Calculated properties

1. atomic nitrogen on the bare Mo(110) surface, 0.89 adsorbates per nm²: RPBE shortest bond from adsorbate N to surface Mo 1.97 Å